crystal & space group & case & functional & remark & E$_{bind}$ (neutral defects, energy cost of separating the pair) [eV] \\
\hline
monoclinic HfO2 & P21/c & La on Hf's site next to La on Hf's site & HSE06 & the host may rearrange around La_Hf–La_Hf(0) & 0.83 \\